{"formula": "SnTaO4", "sg": "C2/c", "xc": "r2SCAN", "V/N [A^3/atom]": 12.8}
{"formula": "Pd2B", "sg": "Pnnm, orthorhombic", "case": "(110) slab, slab: large", "xc": "the study of adsorption in BEEF-vdW (on RPBE's structures)", "BEEF-vdW ensemble uncertainty in the H adsorption energy [eV]": 0.10, "BEEF-vdW ensemble uncertainty in the S adsorption energy [eV]": 0.11, "BEEF-vdW error estimate for the adsorption energy of hydrogen relative to that of sulfur [eV]": 0.15}